Computed values

| crystal | space group | theory | remark | result |
|---|---|---|---|---|
| tetragonal CFeNi2Sc | P4/mmm | r²SCAN | - | plasma energy 3.23 eV; RMS Fermi velocity 3.10 ×10⁵ m/s; interconnect figure of merit ρλ 15.2 ×10⁻¹⁶ Ω m²; ωp,min 3.02 eV; maximum plasma frequency 3.33 eV; ρλ product along the best axis 15.1 ×10⁻¹⁶ Ω m² |
| orthorhombic Al5GaIr6 | Cmmm | r²SCAN | metallic, and in good metals electrons carry most of the heat | B/G 2.21; longitudinal wave velocity 5.38 km s⁻¹; transverse acoustic velocity 2.86 km s⁻¹; mean sound speed 3.19 km s⁻¹; Debye temperature (ΘD) 399 K; minimum lattice thermal conductivity 1.1 W/(m K) |
| monoclinic Gd2O9W2 | P2_1/c | r²SCAN | - | conduction-band effective mass at 2° from the c axis 2.2 mₑ; electron effective mass at 2° from the normal to the bc plane 6.9 mₑ; effective electron mass in the b direction 31 mₑ |
| SrEuMnO4 | I4mm | r²SCAN+U | - | Js 0.39 T; spin polarization at the Fermi level 88 % |
| hexagonal CaInPt2 | P6_3/mmc | r²SCAN | - | bandgap calculated with spin–orbit coupling (SOC) 0.00 eV |
| orthorhombic HfRhSi2 | Cmcm | r²SCAN | - | number of 5d electrons per hafnium atom in filled states 3.1; barycentre of the filled part of the Hf 5d band referenced to the Fermi energy -2.76 eV; number of 4d electrons per rhodium atom in filled states 8.4; barycentre of the filled part of the Rh 4d band referenced to the Fermi energy -3.39 eV; number of 3p electrons per silicon atom in filled states 2.8; barycentre of the filled part of the Si 3p band referenced to the Fermi energy -4.38 eV |
| trigonal La2Rh12Sb7 | P-3 | r²SCAN | - | number of 5d electrons per lanthanum atom in filled states 2.2; barycentre of the filled part of the La 5d band referenced to the Fermi energy -2.85 eV; number of 4f electrons per lanthanum atom in filled states 0.2; barycentre of the filled part of the La 4f band referenced to the Fermi energy -1.97 eV; number of 4d electrons per rhodium atom in filled states 8.5; barycentre of the filled part of the Rh 4d band referenced to the Fermi energy -2.54 eV |
| CaPdAlGe2 | I-4m2 | r²SCAN | - | NN Ge–Ge separation 2.47 Å; NN Al–Ge separation 2.55 Å; NN Pd–Ge separation 2.55 Å; NN Ca–Ge separation 3.18 Å |